Computed values

Q: What does PBEsol, of the electrons alone give for MgSnF6 (space group Fm-3m)?
A: The refractive index n is 1.403 and the double refraction is 0.000.